amorphous SiO2 with 4.1 OH/nm², bis(ethylcyclopentadienyl)ruthenium adsorbed on a full inhibitor layer of tris(dimethylamino)(methyl)silane (bound by SiMe(NMe2)3 + H* → SiC5H15N2* + C2H7N; 1.4 per nm²), supercell area of 1.45 nm² by transition-state theory on optB88-vdW//r²SCAN+rVV10 (remark: not checked against measurements; one patch of a glass that a learned potential made; the slab has a lower form; with estimated vibrations) -> Arrhenius activation energy E_a,des for desorption of the intact molecule, T = 250 °C 1.05 eV, log10 of the molecular desorption rate constant in s⁻¹ at 150 °C 5.7, log10 of the molecular desorption rate constant in s⁻¹ at 250 °C 8.1, log10 of the molecular desorption rate constant in s⁻¹ at 350 °C 9.7
Cu (111), bare, pentakis(dimethylamido)tantalum adsorbed, supercell area of 0.88 nm² by transition-state theory on rev-vdW-DF2//r²SCAN+rVV10 (remark: this method missed its lab check on desorption; crowded by its periodic images) -> Arrhenius activation energy E_a,des for desorption of the intact molecule, T = 250 °C 1.00 eV, log10 of the molecular desorption rate constant in s⁻¹ at 150 °C 6.3, log10 of the molecular desorption rate constant in s⁻¹ at 250 °C 8.6, log10 of the molecular desorption rate constant in s⁻¹ at 350 °C 10.1, log10 of the molecular desorption rate constant in s⁻¹ at 450 °C 11.2
amorphous Si3N4 with 4.3 NH2 and 4.3 NH per nm², diethyl sulfide adsorbed, 1.16 nm² cell by transition-state theory on r²SCAN+rVV10 (remark: not checked against measurements; one patch of a glass that a learned potential made; the slab has a lower form) -> Arrhenius activation energy E_a,des for desorption of the intact molecule, T = 250 °C 0.55 eV, log10 A (s⁻¹), molecular desorption, 250 °C 16.3, log10 of the molecular desorption rate constant in s⁻¹ at 150 °C 9.7, log10 of the molecular desorption rate constant in s⁻¹ at 250 °C 10.9, log10 of the molecular desorption rate constant in s⁻¹ at 350 °C 11.8, log10 of the molecular desorption rate constant in s⁻¹ at 450 °C 12.4
clean TiN(100), MoO2Cl2 adsorbed on a full inhibitor layer of benzenethiol (bound by PhSH → C6H5S* + ½ H2; 2.8 per nm²), less one molecule per cell,, supercell area of 1.78 nm² by transition-state theory on rev-vdW-DF2//r²SCAN+rVV10 (remark: not checked against measurements; its electronic state is in doubt; with estimated vibrations) -> Arrhenius activation energy E_a,des for desorption of the intact molecule, T = 400 °C 3.46 eV, log10 of the molecular desorption rate constant in s⁻¹ at 250 °C -14.3, log10 of the molecular desorption rate constant in s⁻¹ at 400 °C -6.8, log10 of the molecular desorption rate constant in s⁻¹ at 550 °C -2.1
bare Ru(0001), bis(cyclopentadienyl)ruthenium adsorbed on a full inhibitor layer of aniline (bound by aniline → C6H6N* + ½ H2; 1.9 per nm²), 1.57 nm² cell by transition-state theory on optB88-vdW//r²SCAN+rVV10 (remark: not checked against measurements; with estimated vibrations) -> Arrhenius activation energy E_a,des for desorption of the intact molecule, T = 250 °C 0.86 eV, log10 of the molecular desorption rate constant in s⁻¹ at 150 °C 6.1, log10 of the molecular desorption rate constant in s⁻¹ at 250 °C 8.1, log10 of the molecular desorption rate constant in s⁻¹ at 350 °C 9.4
amorphous Al2O3 with 7.2 OH/nm², MoCl5 adsorbed on a full inhibitor layer of methanethiol (bound by MeSH + OH* → CH3S* + H2O; 4.5 per nm²), less one molecule per cell,, supercell area of 1.11 nm² by transition-state theory on HSE06-D3(BJ)//r²SCAN+rVV10 (remark: not checked against measurements; one patch of a glass that a learned potential made; the slab has a lower form; with estimated vibrations) -> Arrhenius activation energy E_a,des for desorption of the intact molecule, T = 400 °C 1.85 eV, log10 of the molecular desorption rate constant in s⁻¹ at 250 °C 1.6, log10 of the molecular desorption rate constant in s⁻¹ at 400 °C 5.6, log10 of the molecular desorption rate constant in s⁻¹ at 550 °C 8.1
bare Mo(110), MoO2Cl2 adsorbed on a full inhibitor layer of butyl(dimethylamino)dimethylsilane (bound by SiMe2(nBu)(NMe2) → SiC8H20N* + ½ H2; 2.0 per nm²), less one molecule per cell,, 1.54 nm² cell by transition-state theory on optB88-vdW//r²SCAN+rVV10 (remark: not checked against measurements; with estimated vibrations) -> Arrhenius activation energy E_a,des for desorption of the intact molecule, T = 400 °C 4.56 eV, log10 of the molecular desorption rate constant in s⁻¹ at 250 °C -25.8, log10 of the molecular desorption rate constant in s⁻¹ at 400 °C -16.0, log10 of the molecular desorption rate constant in s⁻¹ at 550 °C -9.8
amorphous MoO3 with 4.1 OH/nm² (model of the native oxide on Mo), ethanol adsorbed, supercell area of 1.46 nm² by transition-state theory on optB88-vdW//r²SCAN+rVV10 (remark: not checked against measurements; one patch of a glass that a learned potential made) -> Arrhenius activation energy E_a,des for desorption of the intact molecule, T = 250 °C 1.09 eV, log10 of the molecular desorption rate constant in s⁻¹ at 150 °C 4.0, log10 of the molecular desorption rate constant in s⁻¹ at 250 °C 6.5, log10 of the molecular desorption rate constant in s⁻¹ at 350 °C 8.2, log10 of the molecular desorption rate constant in s⁻¹ at 450 °C 9.4
clean Ge(100)-p(2×2) with buckled dimers, SiH2Cl2 adsorbed, supercell area of 1.28 nm² by transition-state theory on r²SCAN+rVV10 -> Arrhenius activation energy E_a,des for desorption of the intact molecule, T = 250 °C 0.41 eV, log10 A (s⁻¹), molecular desorption, 250 °C 16.0, log10 of the molecular desorption rate constant in s⁻¹ at 150 °C 11.1, log10 of the molecular desorption rate constant in s⁻¹ at 250 °C 12.1, log10 of the molecular desorption rate constant in s⁻¹ at 350 °C 12.7, log10 of the molecular desorption rate constant in s⁻¹ at 450 °C 13.1
Co (0001), bare, MoCl5 adsorbed on a full inhibitor layer of aniline (bound by aniline → C6H6N* + ½ H2; 2.0 per nm²), supercell area of 1.47 nm² by transition-state theory on r²SCAN+rVV10 (remark: not checked against measurements; the inhibitors move aside, over an unknown barrier; with estimated vibrations) -> Arrhenius activation energy E_a,des for desorption of the intact molecule, T = 400 °C 3.46 eV, log10 A (s⁻¹), molecular desorption, 400 °C 17.9, log10 of the molecular desorption rate constant in s⁻¹ at 250 °C -15.5, log10 of the molecular desorption rate constant in s⁻¹ at 400 °C -8.0, log10 of the molecular desorption rate constant in s⁻¹ at 550 °C -3.3
amorphous HfO2 with 6.7 OH/nm², bis(ethylcyclopentadienyl)ruthenium adsorbed on a full inhibitor layer of ethanol (bound by EtOH + OH* → C2H5O* + H2O; 5.9 per nm²), less one molecule per cell,, supercell area of 1.19 nm² by transition-state theory on rev-vdW-DF2//r²SCAN+rVV10 (remark: not checked against measurements; one patch of a glass that a learned potential made; with estimated vibrations) -> Arrhenius activation energy E_a,des for desorption of the intact molecule, T = 250 °C 0.68 eV, log10 of the molecular desorption rate constant in s⁻¹ at 150 °C 10.2, log10 of the molecular desorption rate constant in s⁻¹ at 250 °C 11.7, log10 of the molecular desorption rate constant in s⁻¹ at 350 °C 12.8
W (110), bare, tetrakis(tert-butoxo)hafnium adsorbed on a full inhibitor layer of pyridine (bound by pyridine → C5H4N* + ½ H2; 4.7 per nm²), less one molecule per cell,, supercell area of 1.48 nm² by transition-state theory on r²SCAN+rVV10 (remark: not checked against measurements; with estimated vibrations) -> Arrhenius activation energy E_a,des for desorption of the intact molecule, T = 250 °C 1.29 eV, log10 A (s⁻¹), molecular desorption, 250 °C 20.8, log10 of the molecular desorption rate constant in s⁻¹ at 150 °C 5.5, log10 of the molecular desorption rate constant in s⁻¹ at 250 °C 8.4, log10 of the molecular desorption rate constant in s⁻¹ at 350 °C 10.4
hydroxylated monoclinic ZrO2 (-111) surface with a bridging OH density of 4.5 nm⁻², (1-ethyl-1,4-cyclohexadiene)(ethylbenzene)ruthenium adsorbed, supercell area of 1.33 nm² by transition-state theory on HSE06-D3(BJ)//r²SCAN+rVV10 (remark: not checked against measurements) -> Arrhenius activation energy E_a,des for desorption of the intact molecule, T = 250 °C 1.25 eV, log10 of the molecular desorption rate constant in s⁻¹ at 150 °C 3.4, log10 of the molecular desorption rate constant in s⁻¹ at 250 °C 6.3, log10 of the molecular desorption rate constant in s⁻¹ at 350 °C 8.2, log10 of the molecular desorption rate constant in s⁻¹ at 450 °C 9.5
Cu2O(100) with 5.6 bridging OH per nm² (a model of copper's native oxide), HfI4 adsorbed, 1.43 nm² cell by transition-state theory on optB88-vdW//r²SCAN+rVV10 (remark: not checked against measurements; includes a rearrangement of the surface) -> Arrhenius activation energy E_a,des for desorption of the intact molecule, T = 250 °C 1.67 eV, log10 of the molecular desorption rate constant in s⁻¹ at 150 °C -2.1, log10 of the molecular desorption rate constant in s⁻¹ at 250 °C 1.8, log10 of the molecular desorption rate constant in s⁻¹ at 350 °C 4.3, log10 of the molecular desorption rate constant in s⁻¹ at 450 °C 6.2
amorphous TiO2 with 4.1 OH per nm², methoxo(methyl)bis(methylcyclopentadienyl)hafnium adsorbed, 1.46 nm² cell by transition-state theory on r²SCAN+rVV10 (remark: not checked against measurements; one patch of a glass that a learned potential made) -> Arrhenius activation energy E_a,des for desorption of the intact molecule, T = 250 °C 1.48 eV, log10 A (s⁻¹), molecular desorption, 250 °C 21.9, log10 of the molecular desorption rate constant in s⁻¹ at 150 °C 4.2, log10 of the molecular desorption rate constant in s⁻¹ at 250 °C 7.6, log10 of the molecular desorption rate constant in s⁻¹ at 350 °C 9.9, log10 of the molecular desorption rate constant in s⁻¹ at 450 °C 11.5